{"formula": "aqueous-phase deprotonation reaction C5H10NO2⁺ → C5H9NO2 + H⁺", "case": "ligand, in any protonation state: L-prolinate", "xc": "ωB97M-V/SMD//B3LYP-D4 with 12 explicit outer waters plus a DLPNO-CCSD(T) correction found without them", "remark": "the method's mean absolute error on like measurements is 1.0 log units", "acidity constant pK_a at 25 °C": 0.7}
{"formula": "ionization of [CrCl3(H2O)3] in water to its conjugate base [CrCl3(OH)(H2O)2]⁻ and H⁺", "xc": "PBE0-D3(BJ)/SMD//B3LYP-D4 with no outer waters and a literature proton hydration energy", "remark": "the same calculation in ωB97M-V/SMD missed its lab check; the method's mean absolute error on like measurements is 4.1 log units", "acidity constant pK_a at 25 °C": 7.9}
{"formula": "the aqueous equilibrium HS⁻ ⇌ S²⁻ + H⁺", "case": "ligand, in any protonation state: sulfide", "xc": "r2SCAN-D4/SMD//B3LYP-D4 with 12 explicit outer waters", "remark": "the method's mean absolute error on like measurements is 2.0 log units", "acidity constant pK_a at 25 °C": 17.2}
{"formula": "C2HF3O2(aq) ⇌ H⁺(aq) + C2F3O2⁻(aq)", "case": "ligand, in any protonation state: trifluoroacetate", "xc": "LC-ωPBE-D3(BJ)/SMD//B3LYP-D4 with no outer waters and a literature proton hydration energy", "remark": "the same calculation in ωB97M-V/SMD missed its lab check; the method's mean absolute error on like measurements is 3.8 log units", "acidity constant pK_a at 25 °C": -0.4}